Simulation summary

r2SCAN predicts that a neutral missing Al atom (v(Al)) (12-fold site) in NiCuAl4 intermetallic in P-3m1 (supercell size: 24 atoms) has a mean outward NN displacement Δr around the defect of -0.009 angstrom and a max. displacement of host atoms of 0.038 angstrom.
HSE06 gives a neutral missing Al atom (v(Al)) (next to 6 Al, 2 Mo, 2 Nb and 2 Ti) in TiNbMoAl5 intermetallic in P4/mmm (supercell size: 32 atoms) a D(E) averaged from about 0.4 eV below to about 0.4 eV above EF of 0.376 states/eV per atom.
r2SCAN gives copper indium iron selenide (Cu2InFeSe4) in I-42m a V/N of 22.9 A^3/atom.
r²SCAN+SOC gives Sb substituting for Sn (Sb(Sn)) (site 3 of 4) in La3Ru2Sn7 intermetallic in P2/m (sublattice concentration 1/14) (remark: doubtful: it includes the strain energy of another functional's geometry) a substitutional energy of -0.28 eV.